1. CdPbCs2BrCl5 (space group Pmmm): r²SCAN (remark: doubtful: the cell and its end members may not have kept one structure) enthalpy of mixing ΔH_mix from the P4/mmm end members Cs2PbCdBr6 and Cs2PbCdCl6 -2.688 meV/atom
2. CdPbCs2Br5Cl (space group Pmmm): LDA (remark: doubtful: it includes the strain energy of another functional's geometry) enthalpy of mixing ΔH_mix from the P4/mmm end members Cs2PbCdBr6 and Cs2PbCdCl6 12.93 meV/atom